| Formula | Space group | Case | Functional | Remark | Result |
|---|---|---|---|---|---|
| AgIn4La5 | P4/mmm | - | GGA-PBEsol | - | ΔH_f -0.47 eV atom⁻¹ |
| Sc4ZrZn | P4/mmm | - | r2SCAN meta-GGA | - | cell parameter a 3.259 Å; unit cell dimension c 12.79 Å; density ρ 4.113 g/cm3; nearest-neighbor distance averaged over all atoms 3.027 Å; minimum nearest-neighbour distance 2.860 Å |
| L12 PtNi3 | Pm-3m | Ca substituting for Ni, 1 in 24 | GGA-PBEsol | doubtful | net spin magnetisation per cell 17.37 μ_B |
| (11-20) Cu3Pt surface | R-3m | 4.0-Å-thick slab | MACE-MPA-0 (machine-learned potential) | - | surface energy σ 1.65 J m-2 |
| LiCaAs | P4/nmm | (100) surface, 10.5 Å film | HISS | - | electron affinity (EA) 1.78 eV |
| Y2Sc4Al3InN10 | C2/m | - | GGA-PBEsol | - | V/N 11.1 Å3/atom |
| Sc2S | P4/nmm | - | v2-sregTM | - | electronic density of states near the Fermi level (within about 0.4 eV) 0.759 states/eV per atom |
| BrClSn | Pnma | - | DD-r2SCANH | - | calculated largest eigenvalue gap in the neighborhood of the Fermi level 4.008 eV; calculated E_LUMO − E_HOMO 4.008 eV |
| Mg3Si2 | P4/mbm | As_Si center, on 1 of 16 sublattice sites | r2SCAN+SOC | - | electronic density of states near the Fermi level (within about 0.4 eV) 0.284 states/eV per atom |
| CdSeTe3Zn3 | R3m | In_Cd center, on 1 of 4 sublattice sites | HSE06 hybrid DFT | doubtful: it includes the strain energy of another functional's geometry | substitution energy E_sub 1.24 eV |
| AlCl3 | R-3 | sheet, 2 layers | rVV10 | doubtful | m_h* (harmonic average over directions) 2.089 mₑ |
| HgSeTe2Zn2 | P3m1 | neutral Cu_i center, 36 atoms per supercell, pure elements as reference | HSE06 hybrid DFT | doubtful: it includes the strain energy of another functional's geometry | formation energy 1.67 eV |
| (11-20) Co4NiPd surface | P-6m2 | 6.3-Å-thick slab | GGA-PBEsol | - | workfunction 4.65 eV |
| Sr4Au4BiSb | P4/m | - | SOGGA | - | electronic density of states near the Fermi level (within about 0.4 eV) 0.459 states/eV per atom; energy of mixing ΔE_mix (reference states: Sr2Au2Bi and Sr2Au2Sb, both in space group P4/mbm) 3.640 meV/atom |
| S2SnZn | P63mc | - | HSE06 hybrid DFT | - | calculated band gap 0.98 eV |
| N4Sc3Zr | Pm-3m | neutral v_Zr center, supercell of 32 atoms | r2SCAN meta-GGA | - | average outward displacement of the defect's nearest neighbors 0.134 Å; maximum atomic displacement in the host lattice 0.134 Å |